First-principles data

1. PbSc2ZrO6 in #14, fixed CaSc2ZrO6 cell: DFT-PBE calculated bandgap energy 1.14 eV
2. HfZrNbN3 in Imm2: PET-OMat-S (machine-learned potential) VRH shear modulus G 120.3 GPa, polycrystalline Young's modulus (Hill) 312.4 GPa, ν_H 0.298, longitudinal wave speed c_L in a polycrystal 6.588 km s⁻¹, transverse sound velocity v_t of the polycrystalline aggregate 3.533 km s⁻¹, θ_D^el 518.6 K